DFT results

| Formula | Symmetry | Case | Method | Remark | Result |
|---|---|---|---|---|---|
| ordered In$_{0.375}$Ga$_{0.5}$Al$_{0.125}$Se | P3m1 | [1$\bar{1}$00] axis strained uniaxially by +2% | HSE06@PBE | - | computed E$_g$ (direct) 1.111 eV |
| In$_2$GaP$_2$As | P3m1 | - | PBE+D3(BJ) | - | atomic volume 24.9 A^3/atom |
| ordered CdS$_{0.5}$Se$_{0.5}$ | P3m1 | (11$\bar{2}$0) biaxial strain, ε = -1.5% | Stillinger-Weber (force field) | - | ΔE vs. the undeformed cell 4.487 meV/atom; mean in-plane normal stress in the tension-positive convention -1.855 GPa |
| TiTaSi$_2$ | Pmm2 | - | PBE | - | average DOS within approximately ±0.2 eV of the Fermi level 0.547 states/eV per atom; average v$_F$ 4.984 10⁵ m/s |
| ZrCuPb$_2$ | P4/nmm | (001) biaxial strain, ε = +3.6% | MACE-MPA-0 (machine-learned potential) | - | ΔE vs. the undeformed cell 16.74 meV/atom; mean in-plane normal stress in the tension-positive convention 3.142 GPa |
| LaAl$_2$BiO$_6$ | R32 | - | MACE-MPA-0 (machine-learned potential) | - | atomic volume 11.2 A^3/atom |
| TiMoSe$_4$ | P$\bar{3}$m1 | - | GFN1-xTB (tight binding) | doubtful: it relaxed to a cell whose proportions differ from the given one's by over 8% | atomic volume 19.8 A^3/atom |
| Na2IrO3 | C2/m | -2.4% uniaxial strain along [010] | SevenNet-0 (machine-learned potential) | - | ΔE vs. the undeformed cell 2.260 meV/atom; uniaxial stress (tension positive) -2.521 GPa |